tetragonal SrCaTi2O6 [I-42m, #121], neutral missing Ti atom (v_Ti), 40-atom cell by SCAN → total magnetic moment per cell 4 μB, highest spin moment of any atom 0.411 μB
orthorhombic Na3NbS2Se2 [Fmm2, #42], Se-site Bi (Bi_Se), 1 in 8 by PBEsol → total magnetic moment per cell 1 μB, highest spin moment of any atom 0.292 μB
monoclinic TlAlI4 [P2_1/c, #14], I-site Te (Te_I) (site 1 of 4), 1 in 16 by LAK → total magnetic moment per cell 1 μB, highest spin moment of any atom 0.432 μB
monoclinic InGaAlSb3 [P2, #3], In-site Ti (Ti_In), 1 in 4 by PBEsol+SOC → total magnetic moment per cell 0.992 μB, highest spin moment of any atom 0.798 μB, largest magnitude of the atomic orbital moment μ_L 0.038 μB
monoclinic ZnMoO4, Mo-site Au (Au_Mo), 1 in 4 by PBEsol → total magnetic moment per cell 1 μB, highest spin moment of any atom 0.256 μB
orthorhombic Bi2OS2 [Cmme, #67], S-site Sb (Sb_S) (4-fold site), 1 in 12 by LDA (remark: doubtful) → total magnetic moment per cell 0.000 μB, highest spin moment of any atom 0.000 μB
In6PAs5 [R3], O substituting for As (site 2 of 3), 1 in 20 by HSE06 (remark: doubtful) → total magnetic moment per cell 1 μB
rhombohedral CaNi4O8 [R-3m, #166], Ni-site Cu (Cu_Ni) (site 1 of 2), 1 in 8 by HSE06 → total magnetic moment per cell 5 μB, highest spin moment of any atom 1.728 μB